Relaxed structures from a DFT study of these cases:
- a Si vacancy with added 2 H near the interface of Si4O5N2 on Si(001)
- a Si vacancy near the interface of Si4O5N2 on Si(001)

They can include metastable forms and reference structures, such as a clean host or a free molecule. Learned potentials proposed many of the starting structures, and made any amorphous part.

A periodic cell (H8N22O54Si153, charge +2), relaxed in r2SCAN:
237
Lattice="11.5491 0 0 0 11.5491 0 -0.5436 -0.5228 28.8671" pbc="T T T"
O 10.912 7.301 0.169
O 0.394 11.341 0.303
O 3.307 11.32 0.331
Si 10.299 11.419 0.484
Si 2.2 3.548 0.633
Si 9.296 3.849 0.578
O 5.157 6.017 0.592
Si 4.577 7.528 0.648
Si 4.951 11.25 0.619
Si 5.209 3.28 0.816
Si 9.463 7.443 0.999
Si 2.273 7.579 1.002
Si 1.846 11.343 1.114
Si 9.556 1.785 1.807
O 5.551 8.064 1.843
Si 9.541 9.577 1.949
Si 5.472 5.229 2.034
Si 1.785 5.515 2.009
Si 5.489 1.454 2.132
Si 1.832 1.822 2.225
Si 9.364 5.518 2.236
Si 5.53 9.655 2.286
Si 1.813 9.408 2.372
Si 7.583 1.711 3.258
Si 11.347 1.85 3.402
Si 11.397 5.548 3.414
Si 7.38 5.6 3.42
Si 7.613 9.647 3.384
Si 3.639 5.545 3.491
Si 11.328 9.448 3.498
Si 3.693 1.714 3.618
Si 3.679 9.554 3.732
Si 7.492 3.639 4.728
Si 7.491 7.604 4.698
Si 7.579 -0.076 4.815
Si 11.352 7.488 4.796
Si 11.356 11.436 4.775
Si 3.691 3.674 4.905
Si 11.371 3.694 4.851
Si 3.691 7.496 4.86
Si 3.636 11.435 5.043
Si 9.402 7.519 6.119
Si 1.738 3.671 6.224
Si 5.638 3.659 6.203
Si 9.408 3.689 6.153
Si 1.728 7.522 6.17
Si 5.632 7.542 6.169
Si 1.658 11.422 6.242
Si 5.653 11.412 6.212
Si 9.47 11.429 6.188
Si 5.64 5.613 7.537
Si 9.415 5.619 7.526
Si 1.705 9.458 7.519
Si 5.61 9.461 7.536
Si 9.443 9.457 7.497
Si 1.718 1.769 7.597
Si 5.619 1.754 7.58
Si 9.451 1.782 7.563
Si 1.739 5.617 7.561
Si 3.672 1.742 8.902
Si 7.527 1.746 8.929
Si 11.36 1.767 8.945
Si 3.692 5.62 8.898
Si 7.527 5.616 8.932
Si 11.349 5.621 8.91
Si 3.643 9.479 8.852
Si 7.53 9.457 8.891
Si 11.352 9.467 8.889
Si 3.68 3.664 10.24
Si 3.653 7.581 10.236
Si -0.177 -0.178 10.289
Si 3.658 -0.183 10.256
Si -0.177 3.688 10.276
Si 7.519 3.673 10.259
Si -0.18 7.571 10.26
Si 7.526 7.555 10.278
Si 7.527 11.357 10.282
Si 5.57 -0.182 11.618
Si 9.447 -0.186 11.648
Si 1.769 3.648 11.616
Si 9.434 3.623 11.599
Si 5.59 3.668 11.61
Si 1.744 7.548 11.642
Si 5.561 7.638 11.609
Si 9.461 7.581 11.628
Si 1.764 -0.184 11.657
Si 9.48 5.581 12.839
Si 5.525 5.668 12.845
Si 1.749 5.574 12.946
Si 1.748 1.74 13.027
Si 5.594 1.724 12.972
Si 9.42 1.724 13.014
Si 1.803 9.456 13.055
Si 5.636 9.517 13.083
Si 9.444 9.479 13.059
Si 7.505 5.759 14.032
Si -0.205 5.407 14.251
Si 3.652 5.662 14.345
Si -0.202 1.653 14.375
Si 7.482 1.71 14.376
Si 3.703 1.774 14.366
Si -0.149 9.415 14.379
Si 3.71 9.5 14.505
Si 7.555 9.631 14.515
Si 7.319 3.848 15.281
Si -0.164 7.353 15.484
Si 7.541 7.544 15.554
Si 3.69 3.726 15.719
Si -0.194 -0.248 15.812
Si 3.751 -0.076 15.832
Si 11.198 3.53 15.777
Si 3.936 7.518 15.755
Si 7.628 -0.01 16.065
H 1.138 7.125 16.215
Si 9.036 3.853 16.764
Si 5.644 4.426 16.835
Si 9.477 7.08 16.801
H 1.717 1.71 16.984
Si 1.718 3.374 16.958
Si 5.824 6.771 16.977
Si 1.742 0.06 17.061
Si 5.595 -0.026 17.334
N 9.284 5.42 17.412
Si 9.685 -0.032 17.496
H 1.088 7.638 17.72
O 8.309 2.745 17.79
O 1.122 8.47 18.202
O 5.358 10.121 18.206
N 5.664 1.358 18.446
O 6.068 3.957 18.376
N 9.753 7.628 18.427
O 10.276 1.133 18.527
O 1.977 3.652 18.533
O 6.342 6.985 18.504
O 9.474 10.239 18.465
Si 6.92 2.595 18.64
Si 9.689 5.993 18.96
O 11.131 5.436 19.434
Si 9.396 8.947 19.442
Si 1.858 0.014 19.465
O 3.371 8.715 19.534
N 3.577 -0.065 19.61
Si 4.421 9.956 19.553
Si 1.748 8.528 19.697
Si 4.564 1.345 19.823
Si 7.156 7.065 19.919
N 1.043 1.533 19.982
N 7.812 8.669 20.04
Si 10.854 1.365 20.053
O 7.43 2.317 20.132
Si 1.943 3.063 20.076
N 8.485 5.909 20.138
N 1.219 10.123 20.211
O 1.331 7.15 20.535
N 3.502 2.547 20.595
O 7.558 -0.298 20.817
Si 0.445 5.746 20.782
O 10.4 9.07 20.76
O 5.408 9.706 20.803
O 10.556 0.052 20.933
O 10.148 2.562 20.885
O 1.365 4.36 20.937
H 6.126 6.837 20.93
Si 7.012 9.749 21.089
Si 7.071 1.188 21.268
Si -0.139 10.271 21.256
N 5.387 1.178 21.367
Si 9.029 5.661 21.753
N 10.772 5.903 22.016
H 2.918 0.542 22.096
Si 3.901 1.629 22.109
Si 9.276 2.693 22.282
O 8.642 4.175 22.257
O 8.028 1.661 22.475
O 8.104 6.73 22.538
O 7.305 9.288 22.621
O 0.438 10.448 22.758
Si 7.23 7.828 23.332
O 5.645 7.433 23.369
O 10.228 2.438 23.549
O 3.965 2.062 23.671
Si 10.983 6.185 23.719
H 1.233 4.7 23.767
O 10.83 7.767 24.071
Si 0.997 10.932 24.234
H 7.083 4.386 24.328
N 0.874 5.473 24.313
O 3.231 8.104 24.341
O 2.52 -0.049 24.369
O 9.653 5.56 24.433
O 0.088 0.607 24.75
Si 4.709 7.516 24.69
Si 3.587 1.046 24.936
N 7.847 7.755 24.925
Si 10.478 1.699 24.968
N 7.118 4.959 25.16
N 0.887 9.505 25.159
Si 8.395 6.09 25.316
O 4.918 0.271 25.431
O 4.603 6.028 25.367
Si 10.913 8.773 25.351
O 9.796 9.936 25.418
O 9.183 0.939 25.576
Si 2.207 8.518 25.553
N 5.387 8.617 25.826
O 10.92 2.848 25.997
Si 1.359 5.564 25.973
Si 7.067 8.834 26.042
N 7.276 10.554 26.024
O 3.03 1.957 26.147
Si 5.739 5.148 26.157
O 1.814 7.093 26.221
Si 8.899 11.032 26.227
O 2.486 4.482 26.4
Si 5.94 -0.08 26.659
O 10.873 7.933 26.726
O 2.973 9.392 26.665
N 5.106 3.674 26.789
N 8.879 6.152 26.942
Si 3.411 3.297 27.013
N 0.02 5.279 27.023
Si 4.466 9.101 27.177
O 6.5 1.298 27.305
Si -0.396 3.647 27.369
O 6.296 6.034 27.411
Si 10.463 6.526 27.43
O 7.465 8.381 27.558
O 9.236 11.035 27.82
Si 6.095 2.757 27.916
Si 7.63 6.791 27.941
N 5.112 10.537 27.889
O 0.739 2.829 28.17
O 4.383 7.889 28.226
O 9.934 3.646 28.401
O 7.457 3.446 28.452
H 1.208 7.311 28.518
N 3.201 2.987 28.731

A periodic cell (H8N22O54Si153, charge -1, net moment 1 μB), relaxed in r2SCAN:
237
Lattice="11.5491 0 0 0 11.5491 0 -0.5436 -0.5228 28.8671" pbc="T T T"
O 10.916 7.278 0.103
O 3.314 11.328 0.319
O 0.421 11.355 0.293
Si 9.308 3.825 0.538
Si 10.325 11.407 0.509
O 5.161 6.034 0.597
Si 4.956 11.256 0.628
Si 2.197 3.58 0.677
Si 4.586 7.546 0.656
Si 5.183 3.292 0.829
Si 9.489 7.446 0.975
Si 2.292 7.606 1.031
Si 1.864 11.365 1.129
Si 9.582 1.787 1.806
O 5.582 8.091 1.825
Si 5.491 5.242 2.04
Si 1.819 5.544 2.043
Si 9.584 9.573 1.964
Si 5.5 1.466 2.135
Si 1.862 1.84 2.247
Si 9.412 5.511 2.198
Si 5.564 9.677 2.29
Si 1.85 9.444 2.401
Si 7.605 1.736 3.26
Si 11.374 1.87 3.415
Si 7.425 5.61 3.405
Si 11.422 5.575 3.428
Si 7.647 9.662 3.397
Si 3.682 5.577 3.522
Si 11.367 9.468 3.528
Si 3.725 1.74 3.647
Si 3.728 9.589 3.759
Si 7.523 3.665 4.745
Si 7.533 7.617 4.71
Si 11.395 -0.084 4.799
Si 7.617 -0.048 4.83
Si 11.384 7.511 4.825
Si 3.733 3.704 4.938
Si 11.405 3.72 4.863
Si 3.733 7.533 4.894
Si 3.688 -0.078 5.085
Si 9.441 7.553 6.149
Si 9.512 -0.081 6.211
Si 5.682 3.701 6.246
Si 9.447 3.727 6.173
Si 1.766 7.555 6.201
Si 5.681 7.578 6.204
Si 1.703 -0.091 6.276
Si 5.708 -0.087 6.267
Si 1.772 3.708 6.25
Si 9.486 9.5 7.52
Si 1.759 1.813 7.635
Si 9.501 1.827 7.585
Si 1.778 5.654 7.595
Si 5.686 5.655 7.582
Si 9.463 5.656 7.553
Si 1.745 9.493 7.553
Si 5.666 9.502 7.581
Si 5.684 1.812 7.654
Si 3.73 5.669 8.941
Si -0.155 9.511 8.926
Si 3.685 9.519 8.892
Si 7.598 9.514 8.937
Si -0.149 1.819 8.991
Si 3.709 1.798 8.959
Si 7.621 1.82 9.003
Si -0.158 5.669 8.95
Si 7.587 5.671 8.972
Si -0.139 -0.131 10.332
Si 3.685 -0.141 10.302
Si 7.599 -0.132 10.34
Si -0.132 3.745 10.331
Si 3.714 3.73 10.309
Si 7.623 3.762 10.348
Si -0.132 7.621 10.31
Si 3.696 7.626 10.288
Si 7.609 7.611 10.323
Si 5.62 -0.121 11.632
Si 5.661 3.727 11.635
Si 5.641 7.69 11.611
Si 1.786 -0.138 11.714
Si 9.519 -0.14 11.735
Si 1.788 3.732 11.694
Si 9.543 3.769 11.743
Si 1.785 7.605 11.695
Si 9.535 7.639 11.709
Si 5.634 5.729 12.853
Si 5.597 1.783 12.993
Si 1.751 1.801 13.069
Si 9.462 1.804 13.062
Si 1.792 5.666 13.052
Si 9.68 5.738 13.071
Si 1.828 9.5 13.123
Si 5.691 9.577 13.072
Si 9.537 9.507 13.172
Si 7.6 5.806 14.084
Si 3.781 5.709 14.291
Si 7.493 1.732 14.379
Si -0.195 1.776 14.444
Si 3.703 1.852 14.396
Si 3.798 9.532 14.464
Si 7.586 9.654 14.533
Si 0.013 5.696 14.635
Si -0.063 9.449 14.566
Si 7.317 3.858 15.273
Si 7.56 7.587 15.613
Si 3.644 3.828 15.706
Si -0.231 -0.144 15.83
Si 3.733 -0.051 15.766
Si 3.912 7.555 15.753
Si -0.28 3.626 15.883
Si 7.6 -0.001 16.07
Si 0.058 7.698 16.183
H 2.695 7.459 16.581
Si 9.02 3.852 16.755
Si 5.624 4.453 16.797
Si 5.815 6.797 16.935
Si 9.461 7.139 16.854
Si 1.737 0.232 16.959
H 1.766 1.725 16.971
Si 1.719 4.123 17.06
Si 5.532 -0.021 17.281
H 1.599 5.588 17.316
N 9.151 5.45 17.372
Si 9.62 -0.081 17.514
O 0.881 8.124 17.643
O 8.258 2.772 17.82
O 5.262 10.102 18.115
O 5.993 3.94 18.352
N 5.586 1.32 18.454
O 2.106 3.492 18.522
O 6.165 6.961 18.533
N 9.666 7.561 18.546
O 9.394 10.162 18.471
O 10.136 1.061 18.602
Si 6.842 2.582 18.626
Si 9.517 5.91 18.947
O 3.113 8.689 19.106
Si 1.468 8.407 19.165
Si 1.74 -0.046 19.271
O 10.899 5.196 19.403
Si 4.235 9.863 19.375
Si 9.276 8.899 19.49
N 3.45 -0.147 19.587
Si 4.463 1.251 19.811
N 0.973 9.993 19.833
Si 7.013 7.002 19.911
N 0.96 1.457 19.954
Si 1.885 2.976 20.03
N 7.681 8.602 20.042
Si 10.789 1.293 20.083
O 7.327 2.279 20.134
N 8.314 5.816 20.129
O 1.101 7.076 20.14
N 3.419 2.459 20.624
Si 0.315 5.662 20.621
O 5.202 9.536 20.651
O 1.275 4.316 20.849
O 10.264 9.022 20.823
O 7.39 11.166 20.765
O 10.08 2.487 20.925
O 10.536 -0.015 20.997
H 6.014 6.781 20.958
Si 6.798 9.674 21.014
Si -0.155 10.168 21.134
Si 6.966 1.12 21.235
N 5.289 1.071 21.367
Si 8.933 5.608 21.715
N 10.696 5.872 21.936
H 2.839 0.456 22.121
Si 3.813 1.548 22.1
Si 9.174 2.637 22.282
O 8.555 4.129 22.259
O 7.941 1.577 22.446
O 8.048 6.702 22.526
O 7.078 9.244 22.569
O 0.628 10.312 22.571
Si 7.14 7.791 23.292
O 5.578 7.323 23.378
O 10.091 2.441 23.589
H 1.302 4.83 23.63
Si 10.927 6.171 23.634
O 3.897 2.019 23.66
O 10.757 7.76 23.981
Si 1.008 10.847 24.09
H 7.018 4.397 24.304
N 0.822 5.469 24.25
O 3.196 8.067 24.33
O 2.497 -0.101 24.39
O 9.617 5.555 24.398
O 0.012 0.503 24.49
Si 4.667 7.481 24.703
Si 3.558 1.013 24.934
Si 10.49 1.628 24.921
N 7.792 7.755 24.88
N 7.074 4.959 25.142
N 0.854 9.457 25.075
Si 8.355 6.092 25.275
Si 10.877 8.735 25.281
O 4.907 0.258 25.416
O 4.555 6.014 25.416
O 9.764 9.894 25.411
Si 2.164 8.479 25.534
O 9.231 0.899 25.632
N 5.347 8.618 25.804
Si 1.32 5.523 25.913
O -0.456 2.705 25.955
Si 7.03 8.83 26.012
N 7.262 10.551 26.019
O 3.018 1.918 26.16
Si 5.714 5.134 26.172
O 1.792 7.045 26.198
O 2.445 4.432 26.338
Si 8.896 10.99 26.253
O 10.872 7.87 26.64
O 2.923 9.359 26.648
Si 5.923 -0.084 26.654
N 5.081 3.659 26.786
N -0.026 5.218 26.947
N 8.847 6.15 26.898
Si 3.384 3.279 27.008
Si 4.426 9.102 27.164
O 6.482 1.296 27.299
Si -0.395 3.576 27.315
O 6.287 6.02 27.416
Si 10.442 6.482 27.37
O 7.439 8.371 27.522
O 9.234 10.962 27.84
Si 6.061 2.746 27.934
Si 7.623 6.789 27.928
N 5.083 10.536 27.869
O 0.702 2.85 28.238
O 9.837 3.535 28.214
O 4.37 7.886 28.208
O 7.406 3.447 28.493
H 1.213 7.324 28.546
N 3.179 3.009 28.726

A periodic cell (H8N22O54Si153), relaxed in r2SCAN:
237
Lattice="11.5491 0 0 0 11.5491 0 -0.5436 -0.5228 28.8671" pbc="T T T"
O 10.908 7.292 0.153
O 0.397 11.349 0.296
O 3.306 11.324 0.321
Si 10.302 11.416 0.492
Si 2.196 3.559 0.645
Si 9.296 3.845 0.574
O 5.154 6.024 0.591
Si 4.948 11.249 0.623
Si 4.574 7.534 0.652
Si 5.199 3.286 0.821
Si 9.465 7.445 0.995
Si 2.273 7.59 1.009
Si 1.847 11.351 1.116
Si 9.562 1.787 1.806
O 5.551 8.07 1.842
Si 5.473 5.236 2.036
Si 1.79 5.527 2.012
Si 9.552 9.578 1.953
Si 5.487 1.457 2.129
Si 1.839 1.828 2.226
Si 9.372 5.519 2.228
Si 5.534 9.663 2.286
Si 1.821 9.424 2.377
Si 7.585 1.721 3.258
Si 11.354 1.859 3.405
Si 7.387 5.608 3.417
Si 11.402 5.56 3.419
Si 7.618 9.653 3.386
Si 3.646 5.56 3.499
Si 11.339 9.456 3.508
Si 3.699 1.725 3.625
Si 3.69 9.568 3.74
Si 7.498 3.651 4.729
Si 7.498 7.612 4.702
Si 7.585 -0.065 4.815
Si 11.357 7.499 4.806
Si 11.365 11.449 4.779
Si 3.7 3.687 4.909
Si 11.381 3.705 4.851
Si 3.698 7.512 4.87
Si 3.645 11.452 5.052
Si 9.409 7.533 6.13
Si 9.479 -0.103 6.189
Si 1.747 3.685 6.23
Si 5.646 3.675 6.21
Si 9.418 3.705 6.153
Si 1.736 7.534 6.182
Si 5.641 7.556 6.181
Si 5.664 11.43 6.223
Si 1.669 -0.111 6.251
Si 9.423 5.631 7.535
Si 1.711 9.476 7.531
Si 5.621 9.479 7.548
Si 9.448 9.478 7.502
Si 1.726 1.786 7.61
Si 5.635 1.776 7.593
Si 9.46 1.802 7.561
Si 1.747 5.63 7.574
Si 5.652 5.627 7.55
Si 3.685 1.761 8.915
Si 7.551 1.778 8.941
Si 3.701 5.634 8.912
Si 7.54 5.631 8.947
Si 11.357 5.635 8.922
Si 3.652 9.497 8.866
Si 7.544 9.485 8.903
Si 11.359 9.488 8.898
Si 11.365 1.787 8.954
Si -0.175 -0.155 10.3
Si 3.666 -0.163 10.271
Si 7.531 -0.154 10.293
Si -0.171 3.702 10.294
Si 3.692 3.681 10.261
Si 7.538 3.697 10.292
Si -0.168 7.59 10.269
Si 3.666 7.597 10.25
Si 7.54 7.578 10.281
Si 5.582 -0.15 11.636
Si 1.774 3.657 11.632
Si 5.605 3.694 11.634
Si 9.458 3.665 11.645
Si 9.475 7.606 11.635
Si 5.589 7.66 11.609
Si 1.766 -0.163 11.667
Si 9.451 -0.151 11.664
Si 1.752 7.563 11.652
Si 9.519 5.641 12.894
Si 5.538 5.702 12.86
Si 5.565 1.755 13.006
Si 9.429 1.754 13.046
Si 1.776 5.584 12.955
Si 1.742 1.751 13.052
Si 1.821 9.479 13.058
Si 5.636 9.541 13.082
Si 9.443 9.5 13.063
Si 7.522 5.789 14.055
Si -0.141 5.436 14.319
Si 3.685 5.698 14.331
Si -0.203 1.665 14.417
Si 7.471 1.73 14.385
Si 3.675 1.801 14.422
Si -0.138 9.429 14.379
Si 3.739 9.477 14.493
Si 7.56 9.634 14.517
Si 7.305 3.869 15.288
Si -0.088 7.41 15.524
Si 7.529 7.562 15.599
Si 3.611 3.788 15.725
Si -0.193 -0.258 15.818
Si 3.724 -0.104 15.815
Si 11.247 3.531 15.827
Si 3.647 7.526 15.824
Si 7.612 -0.007 16.067
Si 9.043 3.855 16.743
Si 5.595 4.452 16.805
Si 9.527 7.098 16.801
Si 5.714 6.815 16.945
Si 1.734 0.128 17.046
H 1.706 1.627 17.019
Si 1.673 4.097 17.054
H 1.507 5.561 17.245
Si 5.562 -0.036 17.317
N 9.282 5.431 17.387
Si 9.67 -0.055 17.489
H 1.807 7.868 17.453
O 8.287 2.767 17.791
O 1.188 8.237 18.112
O 5.34 10.11 18.205
O 6.024 3.957 18.349
N 5.633 1.343 18.445
N 9.756 7.612 18.449
O 10.235 1.102 18.545
O 2.032 3.513 18.542
O 6.253 6.973 18.495
O 9.457 10.214 18.468
Si 6.882 2.601 18.617
Si 9.662 5.974 18.944
Si 1.818 -0.05 19.401
O 11.072 5.359 19.445
Si 9.368 8.924 19.444
O 3.354 8.672 19.521
Si 4.391 9.927 19.538
N 3.541 -0.107 19.623
Si 1.728 8.448 19.628
Si 4.528 1.306 19.817
Si 7.103 7.045 19.88
N 1.017 1.461 20.011
N 7.775 8.644 20.019
Si 10.839 1.315 20.059
O 7.389 2.315 20.119
Si 1.917 2.992 20.066
N 8.441 5.891 20.116
N 1.157 10.035 20.133
O 1.291 7.102 20.526
N 3.472 2.495 20.623
O 7.535 -0.32 20.794
Si 0.417 5.691 20.761
O 10.344 9.034 20.789
O 5.378 9.674 20.796
O 10.534 0.003 20.946
O 10.128 2.516 20.892
O 1.326 4.303 20.933
H 6.107 6.817 20.927
Si 6.982 9.729 21.062
Si 7.043 1.168 21.239
Si -0.151 10.218 21.227
N 5.367 1.133 21.363
Si 8.997 5.637 21.722
N 10.741 5.873 22.004
H 2.924 0.471 22.124
Si 3.882 1.579 22.105
O 8.614 4.153 22.241
Si 9.244 2.669 22.267
O 7.998 1.635 22.457
O 8.088 6.697 22.545
O 7.286 9.27 22.601
O 0.472 10.402 22.722
Si 7.217 7.813 23.312
O 5.631 7.417 23.367
O 10.179 2.436 23.557
O 3.944 2.037 23.668
H 1.266 4.745 23.718
Si 10.958 6.168 23.696
O 10.802 7.753 24.053
Si 0.99 10.904 24.2
H 7.064 4.388 24.319
N 0.855 5.465 24.298
O 3.22 8.094 24.339
O 2.506 -0.071 24.392
O 9.645 5.544 24.443
O 0.062 0.578 24.692
Si 4.699 7.51 24.687
Si 3.575 1.032 24.935
N 7.831 7.749 24.913
Si 10.471 1.681 24.952
N 0.872 9.487 25.144
N 7.105 4.953 25.157
Si 8.382 6.086 25.307
Si 10.898 8.755 25.333
O 4.91 0.261 25.43
O 4.592 6.025 25.372
O 9.784 9.921 25.417
Si 2.192 8.505 25.549
O 9.187 0.927 25.591
N 5.374 8.616 25.82
O 10.952 2.811 25.987
Si 1.345 5.55 25.955
Si 7.056 8.829 26.03
N 7.268 10.55 26.022
O 3.027 1.945 26.152
Si 5.73 5.143 26.158
O 1.806 7.076 26.215
Si 8.895 11.018 26.233
O 2.473 4.467 26.382
Si 5.932 -0.084 26.658
O 10.866 7.914 26.708
O 2.958 9.378 26.662
N 5.097 3.671 26.787
N 8.865 6.148 26.934
Si 3.401 3.291 27.012
N 0.006 5.262 27.005
Si 4.454 9.099 27.174
O 6.489 1.296 27.303
Si -0.399 3.629 27.357
O 6.29 6.03 27.41
Si 10.453 6.511 27.416
O 7.455 8.377 27.546
O 9.23 11.014 27.825
Si 6.082 2.754 27.922
Si 7.623 6.79 27.939
N 5.103 10.534 27.885
O 0.729 2.832 28.184
O 4.381 7.886 28.221
O 9.909 3.626 28.36
O 7.444 3.443 28.46
H 1.207 7.319 28.524
N 3.193 2.996 28.729

A periodic cell (H8N22O54Si153, charge -1, net moment 1 μB), relaxed in r2SCAN:
237
Lattice="11.5491 0 0 0 11.5491 0 -0.5436 -0.5228 28.8671" pbc="T T T"
O 10.906 7.291 0.148
O 0.395 11.348 0.293
O 3.303 11.322 0.319
Si 10.3 11.415 0.493
Si 2.194 3.559 0.644
Si 9.296 3.843 0.572
O 5.152 6.023 0.589
Si 4.946 11.248 0.624
Si 4.572 7.533 0.65
Si 5.196 3.285 0.82
Si 9.464 7.445 0.993
Si 2.271 7.588 1.009
Si 1.845 11.35 1.116
Si 9.56 1.786 1.807
O 5.552 8.071 1.835
Si 5.47 5.235 2.036
Si 1.788 5.525 2.013
Si 9.55 9.576 1.955
Si 5.484 1.457 2.128
Si 1.836 1.828 2.224
Si 9.37 5.518 2.227
Si 5.532 9.661 2.287
Si 1.817 9.422 2.376
Si 7.582 1.72 3.261
Si 11.353 1.857 3.408
Si 7.385 5.605 3.418
Si 11.4 5.558 3.421
Si 7.615 9.651 3.389
Si 3.643 5.558 3.499
Si 11.336 9.453 3.51
Si 3.695 1.723 3.626
Si 3.686 9.565 3.74
Si 7.495 3.649 4.734
Si 7.495 7.608 4.707
Si 7.581 -0.067 4.819
Si 11.353 7.496 4.809
Si 11.361 11.446 4.782
Si 3.696 3.686 4.911
Si 11.378 3.703 4.854
Si 3.694 7.509 4.872
Si 3.641 11.448 5.051
Si 9.406 7.53 6.136
Si 9.476 -0.105 6.194
Si 1.744 3.683 6.235
Si 5.64 3.673 6.213
Si 9.416 3.703 6.16
Si 1.732 7.532 6.187
Si 5.636 7.553 6.184
Si 5.657 11.426 6.225
Si 1.666 -0.114 6.255
Si 9.419 5.628 7.543
Si 1.708 9.473 7.536
Si 9.445 9.476 7.509
Si 1.723 1.783 7.614
Si 5.625 1.772 7.594
Si 9.457 1.799 7.569
Si 1.744 5.627 7.58
Si 5.647 5.625 7.556
Si 5.615 9.477 7.553
Si 3.679 1.758 8.925
Si 7.54 1.775 8.939
Si 3.696 5.633 8.921
Si 11.354 5.632 8.932
Si 3.648 9.492 8.874
Si 7.539 9.481 8.909
Si 11.357 9.482 8.906
Si 11.365 1.784 8.963
Si 7.534 5.629 8.953
Si -0.172 -0.161 10.311
Si 3.662 -0.167 10.281
Si 7.526 -0.153 10.294
Si -0.173 3.698 10.305
Si 3.685 3.68 10.272
Si 7.523 3.689 10.292
Si -0.169 7.587 10.281
Si 3.662 7.595 10.263
Si 7.535 7.576 10.291
Si 5.581 -0.155 11.642
Si 5.596 3.703 11.647
Si 9.443 3.658 11.637
Si 9.47 7.6 11.643
Si 5.586 7.657 11.62
Si 1.767 -0.181 11.687
Si 9.445 -0.159 11.663
Si 1.771 3.666 11.651
Si 1.75 7.559 11.67
Si 9.509 5.621 12.886
Si 5.514 5.707 12.887
Si 9.429 1.747 13.04
Si 5.562 1.754 13.006
Si 1.773 5.589 12.99
Si 1.744 1.747 13.056
Si 1.829 9.463 13.094
Si 5.627 9.542 13.094
Si 9.453 9.502 13.068
Si 7.519 5.792 14.05
Si -0.172 5.455 14.311
Si -0.204 1.663 14.417
Si 7.472 1.728 14.38
Si 3.677 1.801 14.431
Si 3.676 5.745 14.379
Si -0.148 9.395 14.389
Si 3.758 9.422 14.528
Si 7.562 9.618 14.511
Si 7.306 3.867 15.279
Si -0.078 7.394 15.565
Si 7.539 7.552 15.613
Si 3.622 3.798 15.723
Si -0.189 -0.271 15.806
Si 3.729 -0.122 15.802
Si -0.299 3.543 15.811
Si 3.615 7.524 15.954
Si 7.613 -0.015 16.056
Si 9.048 3.855 16.732
Si 5.608 4.473 16.797
Si 9.524 7.1 16.766
Si 5.722 6.841 16.91
Si 1.74 0.124 17.034
H 1.714 1.622 17.016
Si 1.679 4.112 17.041
H 1.522 5.576 17.236
Si 5.563 -0.036 17.308
N 9.28 5.428 17.378
H 1.87 7.903 17.448
Si 9.676 -0.054 17.476
O 8.292 2.763 17.782
O 1.214 8.228 18.116
O 5.347 10.119 18.214
O 6.033 3.965 18.345
N 5.636 1.348 18.439
N 9.753 7.615 18.431
O 10.237 1.102 18.54
O 2.021 3.519 18.535
O 6.244 6.983 18.485
O 9.461 10.223 18.467
Si 6.886 2.607 18.604
Si 9.662 5.982 18.924
Si 1.82 -0.048 19.388
O 11.07 5.367 19.442
Si 9.371 8.923 19.425
Si 4.397 9.933 19.542
N 3.543 -0.101 19.625
Si 1.738 8.449 19.624
O 3.364 8.678 19.553
Si 4.53 1.313 19.804
Si 7.101 7.052 19.855
Si 10.842 1.315 20.049
N 1.019 1.464 20.008
N 7.779 8.65 20.011
O 7.393 2.319 20.11
Si 1.914 2.997 20.054
N 8.444 5.901 20.106
N 1.162 10.039 20.131
O 1.293 7.108 20.537
N 3.471 2.502 20.616
O 7.544 -0.314 20.798
Si 0.419 5.698 20.75
O 10.344 9.036 20.779
O 5.385 9.689 20.805
O 10.539 0.008 20.947
O 10.131 2.517 20.887
O 1.325 4.307 20.93
H 6.12 6.825 20.92
Si 6.991 9.733 21.053
Si 7.045 1.175 21.228
Si -0.15 10.218 21.214
N 5.368 1.143 21.357
Si 8.998 5.642 21.704
N 10.742 5.875 21.999
H 2.924 0.476 22.12
Si 3.882 1.584 22.091
O 8.62 4.159 22.236
Si 9.244 2.672 22.257
O 7.995 1.644 22.452
O 8.094 6.689 22.553
O 7.294 9.269 22.596
O 0.466 10.396 22.719
Si 7.221 7.813 23.302
O 5.633 7.419 23.365
O 10.175 2.436 23.553
O 3.943 2.038 23.661
H 1.302 4.791 23.693
Si 10.955 6.168 23.687
O 10.796 7.754 24.049
Si 0.987 10.901 24.189
H 7.064 4.394 24.311
N 0.853 5.469 24.295
O 3.22 8.091 24.337
O 2.503 -0.072 24.388
O 9.653 5.543 24.451
O 0.06 0.575 24.688
Si 4.701 7.511 24.682
Si 3.574 1.033 24.924
Si 10.469 1.68 24.944
N 7.829 7.75 24.909
N 0.871 9.485 25.141
N 7.107 4.952 25.154
Si 8.383 6.088 25.301
Si 10.897 8.754 25.328
O 4.907 0.261 25.427
O 4.594 6.024 25.368
O 9.783 9.919 25.419
Si 2.191 8.503 25.546
O 9.186 0.926 25.59
N 5.373 8.617 25.818
Si 1.343 5.55 25.95
O 10.953 2.807 25.984
Si 7.055 8.829 26.025
N 7.266 10.551 26.021
O 3.027 1.946 26.145
Si 5.731 5.142 26.154
O 1.809 7.075 26.217
Si 8.894 11.018 26.233
O 2.472 4.468 26.378
Si 5.928 -0.085 26.655
O 10.867 7.912 26.704
O 2.957 9.378 26.658
N 5.096 3.671 26.784
N 8.863 6.15 26.93
Si 3.4 3.29 27.008
N 0.003 5.261 26.999
Si 4.453 9.098 27.172
O 6.485 1.296 27.3
Si -0.401 3.627 27.351
O 6.289 6.029 27.408
Si 10.45 6.51 27.411
O 7.452 8.377 27.542
O 9.228 11.014 27.825
Si 6.079 2.754 27.921
Si 7.622 6.79 27.937
N 5.1 10.534 27.883
O 0.727 2.833 28.182
O 4.377 7.883 28.217
O 9.904 3.624 28.351
O 7.442 3.44 28.459
H 1.207 7.314 28.522
N 3.191 2.995 28.725
